First-principles data

Crystal, Symmetry, Theory, Magnetization M [μB per atom]
cubic TlTe3, Im-3m, r2SCAN+rVV10, 0.00
TlCu2SbSe4, P3121, r2SCAN+rVV10, 0.00